DFT results

CuPt-ordered GaP0.5As0.5 (+1% biaxial strain parallel to (0001), zero out-of-plane strain) was studied in MS0, where its strain energy per atom equals 5.687 meV atom⁻¹ and its mean in-plane stress (negative in compression) equals 1.816 GPa.